Computed values

With HSE06 ΔSCF on r2SCAN+rVV10 geometries, we obtain for a surface Si atom (bonded to O and 2 Si, and to O of the adsorbate; 1.4 Å below the adsorbate-free surface's top heavy atom) beside reacted MeCHO (inserted into a surface Si-Si bond) on Si(100)-(2×1), with one OH and one H on each dimer, and every OH on the same side of the row (coverage 0.85 per nm²) (remark: other products may be lower) a Si 2p3/2 core-level binding energy (CLBE, from the surface's pre-adsorption vacuum level, aligned to one measured peak) of 105.30 eV and a Si 2p3/2 binding energy shift relative to the substrate peak of 1.62 eV.

With HSE06 ΔSCF on r2SCAN+rVV10 geometries, we obtain for a surface Si atom (bonded to 3 O, and to O of the adsorbate; 2.3 Å below the adsorbate-free surface's top heavy atom) beside reacted N2O (turned into CH3N2O (with CH3 from the slab, on Si)) on α-cristobalite SiO2(101) with a surface Si–CH3 density of 4.9 nm⁻² (surface coverage 0.61 nm⁻²) (remark: its lab check passed, but had no case like this; other products may be lower) a Si 2p3/2 core-level binding energy (CLBE, from the surface's pre-adsorption vacuum level, aligned to one measured peak) of 107.56 eV and a Si 2p3/2 binding energy shift relative to the substrate peak of 0.10 eV.

Calculations on a surface Si atom (bonded to 4 Ni and Si, and to N of the adsorbate; level with the adsorbate-free surface's top heavy atom) beside intact adsorbed NO on bare NiSi(010), in the setting Pnma, whose b is the shortest axis (coverage 0.89 per nm²) with PBEsol ΔSCF on r2SCAN+rVV10 geometries (remark: its lab check passed, but had no case like this; the thin slab distorts; the surface is metastable, as it has a lower form; at best metastable, as a reacted form is lower) yield a Si 2p3/2 binding energy (referenced to the Fermi level, calibrated to one measured line) of 99.74 eV and a Si 2p3/2 binding energy shift relative to the substrate peak of -0.03 eV.